{"formula": "SrLa2Co3O9", "sg": "P-1", "xc": "r2SCAN+U", "convex hull distance ΔE_hull [meV atom⁻¹]": 10, "crystal density [g/cm³]": 6.68}
{"formula": "PbMgS2O8", "sg": "C2/m, No. 12", "xc": "r2SCAN+SOC", "valence-band spin splitting [meV]": 0.00, "valence-band spin-splitting constant [eV Å]": 0.00, "spin-splitting energy ΔE (CB) [meV]": 0.00, "spin-splitting coefficient αCB [eV Å]": 0.00}
{"formula": "PtNiV6", "sg": "Pm-3, No. 200", "xc": "r2SCAN", "shear modulus [GPa]": 107, "E [GPa]": 273, "Poisson's ratio": 0.28, "crystal density [g/cm³]": 8.82, "bulk modulus [GPa]": 205, "elastic anisotropy index Aᵁ": 0.32}
{"formula": "Sn3PdRu2Mg3", "sg": "P-62m, No. 189", "xc": "r2SCAN", "elastic tensor component C11 [GPa]": 201, "elastic tensor component C12 [GPa]": 85.0, "elastic tensor component C13 [GPa]": 76.5, "elastic tensor component C33 [GPa]": 153, "elastic tensor component C44 [GPa]": 38.8}
{"formula": "RuAg2CaF8", "sg": "P2/m, No. 10", "xc": "r2SCAN", "shortest Ru–F bond length [Å]": 1.89, "shortest Ca–F bond length [Å]": 2.21, "shortest Ag–F bond length [Å]": 2.33}
{"formula": "C14H16", "sg": "P-1", "xc": "HSE06", "calculated electronic band gap [eV]": 5.38}
{"formula": "YScIn6", "sg": "P4/mmm", "xc": "r2SCAN", "remark": "metallic, and in good metals electrons carry most of the heat", "electronic thermal conductivity κe at room temperature estimated using the Wiedemann-Franz law [W/m-K]": 47, "ratio of bulk to shear moduli (K/G)": 2.38, "longitudinal speed of sound [km s⁻¹]": 3.66, "transverse elastic wave velocity vt [km s⁻¹]": 1.90, "average sound velocity [km s⁻¹]": 2.13, "Debye temperature (ΘD) [K]": 220, "κ_min [W/m-K]": 0.50}
{"formula": "SnPt6Mg", "sg": "P4/mmm, No. 123", "xc": "r2SCAN", "average Bader volume of Mg [Å3]": 4.9, "average Bader volume of Pt [Å3]": 17.9, "average Bader volume of Sn [Å3]": 13.4}
{"formula": "Rh5La", "sg": "Imma, No. 74", "xc": "r2SCAN", "worst-axis resistivity scaling figure of merit ρ0 × λ [×10⁻¹⁶ Ω m²]": 13.3}
{"formula": "AuPdY2", "sg": "P2_1/m, No. 11", "xc": "r2SCAN", "average Bader charge of Y [e]": 1.69, "average Bader charge of Pd [e]": -1.63, "average Bader charge of Au [e]": -1.76}
{"formula": "Zr4AuGa", "sg": "P4/mcc", "xc": "r2SCAN", "average volume per atom [Å³/atom]": 20.8}
{"formula": "InZn3Mg4Ba2", "sg": "P-4m2, No. 115", "xc": "r2SCAN", "EFG tensor eigenvalue Vzz for Ba [×10²¹ V/m²]": -1.05, "ηQ(Ba)": 0.28, "Ba quadrupolar coupling magnitude [MHz]": 5.99, "highest Ba NQR frequency [MHz]": 3.03, "EFG tensor eigenvalue Vzz for In [×10²¹ V/m²]": -11.7, "ηQ(In)": 0.00}
{"formula": "RhIrGa2", "sg": "P4/mmm", "xc": "r2SCAN", "real part of the dielectric function at 633 nm": 4.6, "ε″(633 nm)": 16}
{"formula": "C35H33NO4S", "sg": "P1, No. 1", "xc": "r2SCAN+SOC", "valence-band spin splitting [meV]": 0.00, "spin-splitting energy ΔE (CB) [meV]": 0.00}
{"formula": "PaCeSe3", "sg": "Pnma, No. 62", "xc": "r2SCAN+rVV10", "4p-projected electron count per Se site in the occupied bands": 4.4, "EF-referenced center of mass of the occupied Se 4p partial DOS [eV]": -3.87}
{"formula": "NdSeS", "sg": "P21/c", "xc": "r2SCAN", "dNN(Se–Se) [Å]": 2.49, "shortest Nd–S bond length [Å]": 2.88}